{"formula": "monoclinic Ti2WCo3AlGe2", "sg": "Pm, monoclinic", "xc": "HSE06", "computed band gap [eV]": 0.00}
{"formula": "orthorhombic Ca3CrN3", "sg": "Cmcm, orthorhombic", "case": "(001) slab, 12.5 Å film", "xc": "MS-B86bl", "computed band gap [eV]": 0.30}